Computed values

crystal	symmetry	theory	log moment slope with log volume	hydrostatic bulk modulus [GPa]
La6MgGa	I4/mmm, tetragonal	r2SCAN meta-GGA	1.65	30.8
TiFeGa5	P4/mmm, tetragonal	r2SCAN meta-GGA	2.12	107
V2GaN MAX phase	-	r2SCAN meta-GGA	6.41	148
Sr6ZnRu2O12	C2/m, monoclinic	r2SCAN meta-GGA	0.36	123